Crystal & Space group & Theory & ε$_{1}$ at 633 nm & Imaginary permittivity ε″ at 633 nm \\
\hline
monoclinic Cs$_{3}$YTh$_{2}$S$_{6}$ & C2/m & r2SCAN+rVV10 & 2.7 & 2.1 \\
hexagonal ZrNi$_{2}$Al$_{3}$ & P6/mmm & r2SCAN meta-GGA & 1.7 & 20 \\
La4Sb2O & I4/mmm & r2SCAN+rVV10 & 3.5 & 8.9 \\
cubic Ce$_{3}$AlC & Pm$\bar{3}$m & r2SCAN meta-GGA & -1.3 & 18 \\
orthorhombic SrAg$_{2}$GaSn & Imm2 & r2SCAN meta-GGA & 0.69 & 23 \\
tetragonal Ba$_{2}$MgPt$_{3}$Sb$_{4}$ & P$\bar{4}$m2 & r2SCAN+rVV10 & 3.1 & 8.9 \\
orthorhombic Sc$_{3}$Ni$_{2}$Ge$_{3}$ & Cmcm & r2SCAN meta-GGA & 5.0 & 18 \\
rhombohedral Ba$_{3}$Pd$_{2}$Ag$_{7}$ & R$\bar{3}$m & r2SCAN meta-GGA & -5.1 & 11 \\
tetragonal Sr$_{2}$PdPt & P4/mmm & r2SCAN meta-GGA & -6.5 & 16 \\
tetragonal Ce$_{2}$Sc$_{2}$Si$_{2}$C & I4/mmm & r2SCAN meta-GGA & 6.5 & 14 \\
tetragonal CaScMgPt$_{2}$ & I$\bar{4}$m2 & r2SCAN meta-GGA & 0.25 & 11 \\
CaAg3In2 & P63/mmc & r2SCAN meta-GGA & -11 & 23 \\
trigonal Ta$_{3}$MoGa$_{2}$C$_{2}$ & P3m1 & r2SCAN meta-GGA & 4.6 & 15 \\
hexagonal Mg$_{3}$Ni$_{2}$AuIn$_{3}$ & P$\bar{6}$2m & r2SCAN meta-GGA & -0.82 & 23 \\
tetragonal Nb$_{5}$SnB$_{2}$ & I4/mcm & r2SCAN meta-GGA & 2.8 & 23 \\
Y6SnSb5 & C2/m & r2SCAN+rVV10 & 5.1 & 8.9 \\